Computed values

crystal	symmetry	case	theory	remark	unit-cell edge length a [Å]	⟨d_NN⟩ (dopant site, 5-fold coordination) [Å]	relative variation of the volume per atom [%]
Hf4Co7Ge6	Im-3m	Fe substituting for Ge, 1 in 12	r2SCAN meta-GGA	doubtful	7.792	2.522	0.480